We ran r2SCAN on the substitutional Mn-Mn pair on Ru sites in ruthenium (Ru) (P63/mmc) (supercell size 96 sites, actual separation 2.67 Å, lattice-site separation 2.65 Å, 4 shared neighboring host atoms, ↑↓ spin configuration) (remark: not checked against measurements; the functionals find different magnetic states; this functional magnetizes the host in some of these cells, perhaps spuriously) and found that its relative energy of the ferromagnetically aligned configuration with respect to this one is 0.153 eV.